DFT results

* Fe₈Si (I4/mmm): DFT (r2SCAN) L* value 80, redness (a*) 1, b* 4, CIELAB chroma C* 4